Calculated properties

glassy InGaZnO₄, O atom (bonded to 1 In, 1 Ga and 1 Zn; 2.93 Å from the defect) at an O vacancy (charge +2; the missing O was bonded to 2 In, 1 Ga and 1 Zn; nearest metals In at 2.3 Å, Zn at 2.4 Å, In at 2.5 Å, Ga at 2.8 Å and Zn at 3.3 Å) by r²SCAN (remark: such values missed their lab check; a learned potential made the glass) → quadrupole coupling C_Q of ¹⁷O 4.07 MHz, field-gradient asymmetry η 0.53